First-principles data

Compound	Symmetry	Case	Functional	Remark	Result
In-Ga-Zn oxide (amorphous, 2:3:1 metal atomic ratio)	-	O atom (bonded to 2 In, 1 Ga and 1 Zn; 3.56 Å from the defect) at an O vacancy holding one H (charge -1; as H on metal; the missing O was bonded to 2 In, 1 Ga and 1 Zn; nearest metals In at 1.5 Å, In at 1.8 Å, In at 2.6 Å, In at 2.8 Å and Ga at 3.4 Å)	DFT-r2SCAN	such values missed their lab check; a learned potential made the glass; metals trap two of the electrons, and in HSE06 such forms are almost never as stable as charge +1	electric quadrupole coupling constant C_Q of the O-17 nucleus 3.36 MHz; asymmetry parameter of the nuclear quadrupole interaction 0.09
Si(100)-(2×1), with one H on each dimer atom	-	reaction Si-H* + SiCl4 → Si-SiCl3* + HCl (ligand exchange on a hydrogen-ended surface), 1.18 nm² cell	r2SCAN+rVV10	-	ZPE(TS) − ZPE(adsorbed state) -0.07 eV; zero-point energy correction to the transition-state energy relative to the separated reactants -0.06 eV; zero-point energy correction to the adsorption energy before reaction 0.01 eV; ZPE correction to the reaction energy, separated reactants → separated products -0.05 eV
SiOCH, modeled as methylated amorphous SiO2 with 2.8 Si-CH3 and 1.4 OH per nm²	-	(benzene)(1,3-cyclohexadiene)ruthenium adsorbed on a full inhibitor layer of acetic acid (bound by AcOH + OH* → C2H3O2* + H2O; 0.7 per nm²), 1.45 nm² cell	optB88-vdW//r2SCAN+rVV10	not checked against measurements; one patch of a glass that a learned potential made; the slab may have a lower form	molecular adsorption energy (negative if bound) -0.79 eV
the reaction CH3C(CH)CHC(CH3)CH2O* → CH3C(C)CHC(CH3)CH2O* + H* on Ru(0001)	-	-	rev-vdW-DF2	-	C-H separation at the saddle point for the dissociating bond 1.57 angstrom; TS imaginary mode frequency with a frozen slab (absolute value) 796 cm-1; net QTAIM charge on the adsorbate in the transition state -1.12 e; ΔZPE‡ (forward) -0.10 eV
orthorhombic ScPt2Si	Cmcm, orthorhombic	r2SCAN structure, axes a < c < b	LAK + Boltzmann transport with a constant mean free path	not checked against measurements	orbital contribution to the transverse MR ratio (3-axis avg., B·λ = 100 T·nm) 0.69 %; orbital contribution to the transverse MR ratio (3-axis avg., B·λ = 1000 T·nm) 23 %; longitudinal orbital MR (three-axis average, field × mean free path = 100 T nm) 0.25 %; longitudinal orbital MR (three-axis average, field × mean free path = 1000 T nm) 6.7 %
bare TiN(100) versus amorphous SiO2 with 4.1 OH per nm²	-	initial uptake of MoCl5 after the inhibitor acetylacetone (enol) (100 Pa; a layer with a one-molecule gap in each cell wherever it stays), precursor at 10 Pa	transition-state theory on r2SCAN+rVV10 (no better than guessing on published processes)	this method missed its lab check on sticking probabilities; first steps on ideal surfaces, not a film's selectivity; one patch of a glass that a learned potential made; the slab has a lower form; this approach missed its lab check on selectivity; uptake on SiO2 may be too low; uptake on TiN(100) may be too high	log10(rate on TiN(100) / rate on SiO2) at 250 °C 1.0; log10(rate on TiN(100) / rate on SiO2) at 400 °C 1.8; log10(rate on TiN(100) / rate on SiO2) at 550 °C 2.2
cyclo[CH2CH2CH2CH2CH2CH2CHCH]* → cyclo[CH2CH2CH2CHCH2CH2CHCH]* + H* on Si-terminated IrSi(011) (b < a < c)	-	-	harmonic transition-state theory on optB88-vdW//rev-vdW-DF2	the same calculation in rev-vdW-DF2 missed its lab check on barriers	log10 kf(200 °C) in s⁻¹ -5.4; log10 kf(300 °C) in s⁻¹ -2.3; log10 kf(400 °C) in s⁻¹ 0.0; log₁₀(k_−1/s⁻¹), reverse step, per site with θ = 1 for each reacting adsorbate, T = 300 °C -4.1; log10 of the reactive sticking coefficient at 300 °C -8.8
(0001)-oriented α-Al2O3 with a hydroxylated surface, 15.3 bridge-bonded OH per nm²	-	reaction O-H* + AlMe2Cl → O-AlMeCl* + CH4 (first ligand exchange), 1.37 nm² cell	ωB97M-V//r2SCAN+rVV10	not checked against measurements	reactant adsorption energy (negative if bound) -2.00 eV; reaction energy after desorption of the gaseous product, relative to the separated reactants -2.60 eV; reaction energy at the most stable site found, from separated reactants to separated products -3.06 eV; ΔE_rxn from the separated reactants to the adsorbed products, prior to desorption -2.83 eV; E_des of the gaseous product 0.23 eV
the aqueous cleavage of the Si-Si bond of SiH2(SiH3)-SiH3 (a cluster model of silicon) by two HF	-	3 further explicit waters, etchant at 1 mol/L, its parts already together, direct path with no adduct	ωB97M-V/SMD//B3LYP-D4	this method missed its lab check	ΔE_elec of the reactant complex vs. separated reactants -20.5 kJ/mol; electronic energy of the transition state relative to the separated reactants (Si-F forms, Si-Si breaks and 5 H transfers) 73.3 kJ/mol; electronic energy of the product complex relative to the isolated reactants -95.5 kJ/mol
cubic BAs	-	H on the As site, neutral, H relaxed off the site	r2SCAN + T-matrix and Boltzmann transport	this method missed its lab check	defect concentration giving ΔκL/κL,0 = −10% at 300 K 3.1e+17 per cm³; defect concentration giving ΔκL/κL,0 = −50% at 300 K 3.1e+18 per cm³
Fd-3m Ge with [Bi_Ge] = 1.4×10²¹ cm⁻³ (3.12% of lattice sites)	-	periodic array of neutral dopants, at the undoped r2SCAN lattice, no spin-orbit coupling, conduction band edge taken at L	LAK on r2SCAN geometries	not checked against measurements; the Fermi level is uncertain; the sampled k-points may miss some valleys	Fermi level position above the CBM 0.449 eV
cubic Cu	Fm-3m, cubic	Al_Cu + O_i defect complex, 108-site supercell, 3.24 Å apart, sharing 3 host neighbours, O beside 6 Cu	DFT-r2SCAN	not checked against measurements	binding energy (positive for attraction) -0.067 eV
gas-phase reaction La(iBu)Cl2 → LaCl2 + iBu	-	-	PBE0-D3(BJ)	not checked against measurements	bond-breaking enthalpy at 298 K 272.0 kJ/mol; reaction entropy at 298 K and 1 bar 179 J/(mol K)
bare AlN(10-10)	-	C atom (bonded to H and 2 C; C-C 1.39 Å) of intact adsorbed pyridine, coverage 1.08 per nm²	r2SCAN+rVV10	-	d_C-H 1.08 angstrom; perpendicular height above the outermost heavy atom of the adsorbate-free substrate 4.8 angstrom
β-Si3N4(0001) with 6.0 NH2 and 6.0 NH per nm²	-	reaction N-SiH2I* + NH3 → N-SiH2(NH2)* + HI (co-reactant's ligand exchange; following N-H* + SiH2I2 → N-SiH2I* + HI; the grafted Si is bonded to one NH of the surface), 1.50 nm² cell	transition-state theory on RPBE//r2SCAN+rVV10	r2SCAN+rVV10 missed its lab check on barriers; the products lie above the transition state	log₁₀ of the rate of crossing the barrier from the gas, per free site, in s⁻¹, at p = 1 Torr and T = 100 °C -5.4; log₁₀ of the rate of crossing the barrier from the gas, per free site, in s⁻¹, at p = 1 Torr and T = 200 °C -3.9; log₁₀ of the rate of crossing the barrier from the gas, per free site, in s⁻¹, at p = 1 Torr and T = 300 °C -2.8; log₁₀ of the rate of crossing the barrier from the gas, per free site, in s⁻¹, at p = 1 Torr and T = 400 °C -2.1
inward diffusion of H at the Al/Sc-terminated Al3Sc(111) surface	-	1.1 H atoms/nm², from its most stable site up to 2.15 Å deep to that 2.15 to 4.3 Å deep	RPBE on rescaled rev-vdW-DF2 geometries	not checked against measurements	overall electronic energy barrier (w/o ZPVE) 0.33 eV